Computed values

Q: What does GGA-PBE give for GaAlSb2 (R3m)?
A: The compression modulus is 47 GPa.